First-principles data

compound  space group  system  method  remark  result
Fe  Im-3m, cubic  (100) cleavage through a layer of interstitial H, H coverage 3.22 atoms nm⁻² or 1 per 4 primitive 1×1 cells, no net cell charge, cleavage through a 1.39 Å interlayer gap  DFT (PBEsol)  not checked against measurements  relaxed work of separation (both faces together) 5.79 J/m²
a-InGaZnO4 obtained at a quenching rate of 3 K ps⁻¹  -  O atom (bonded to 1 In and 2 Ga; 2.20 Å from the defect) at interstitial H (charge +1; as a hydroxyl; nearest metals Ga at 2.5 Å, In at 2.7 Å, Ga at 2.9 Å, In at 3.1 Å and Zn at 3.1 Å)  HSE06 on r2SCAN geometries  such values missed their lab check; a learned potential made the glass; the sign means little, as η is near 1  quadrupole coupling C_Q of ¹⁷O 3.79 MHz